## Rh₃Si₅Y₂ (space group C2/c)
r2SCAN meta-GGA results
volume per atom: 16.3 Å³/atom

## BeMnO2 (space group Pna21), double counting: following, bands: pbesol, kelvin: 600
PBEsol+DMFT at 600 K, paramagnetic results
Eg (DMFT, paramagnetic): 4.3 eV
largest long-lived local moment of the paramagnet along a single axis from dynamical mean-field theory: 4.82 μ_B
maximum DMFT instantaneous local moment √⟨m_z²⟩: 4.84 μ_B

## AuO₄Ta (space group Pbcm)
r2SCAN meta-GGA results
volume per atom: 12.8 Å³/atom

## ordered MnSn₀.₅Ge₀.₅ (space group P1̄)
r2SCAN meta-GGA results
volume per atom: 18.0 Å³/atom

## Zr3Co3Ge2As (space group P-62m)
r2SCAN meta-GGA results
shear modulus: 88 GPa
Young's modulus: 221 GPa

## Cu₃O₄ (space group Fm3̄m), (110) surface
r2SCAN meta-GGA results
surface energy per unit area: 0.54 J m-2

## Au₄NiS₃ (space group Pm)
r2SCAN+rVV10 results
mass per unit volume: 10.84 g/cm³
energy above the lowest-energy combination of other phases: 66 meV per atom
crystal binding energy relative to isolated atoms: 3.80 eV/atom
D(EF): 0.25 per eV per atom

## Cu₂VW (space group P4/nmm)
r2SCAN meta-GGA results
volume per atom: 13.1 Å³/atom

## NiAs-type nickel monotelluride
r2SCAN+rVV10 results
ΔHf: -0.17 eV/atom
observed: formation enthalpy = -0.185 eV/atom (NiAs type, 298 K)

## Al₁₆Fe₄Nb₃Ti (space group P4/mmm)
r2SCAN meta-GGA results
shear modulus: 93 GPa
Young's modulus: 226 GPa

## FeHf₂InO₆ (space group P2₁/c)
r2SCAN+U results
calculated Eg (direct): 0.85 eV

## AlB₂Fe₅ (space group I4/mcm)
r2SCAN with spin-orbit coupling, self-consistent results
MAE per unit volume K in r2SCAN with self-consistent spin-orbit coupling: -0.84 MJ/m³
E_MCA per magnetic atom (self-consistent r2SCAN+SOC): -0.086 meV

## NaGeRuO5 (space group C2/c), (110) surface
r2SCAN meta-GGA results
surface energy per unit area: 0.91 J m-2

## Fe4Co3Ni (space group P4/mmm)
r2SCAN meta-GGA results
ΔHf: -0.15 eV/atom

## Co₂Sb₂Se₅ (space group Pmn2₁)
r2SCAN+rVV10 results
volume per atom: 21.1 Å³/atom

## Ga₂LaO₆Y (space group Fddd)
r2SCAN meta-GGA results
mass per unit volume: 5.90 g/cm³
energy above the lowest-energy combination of other phases: 33 meV per atom
crystal binding energy relative to isolated atoms: 6.05 eV/atom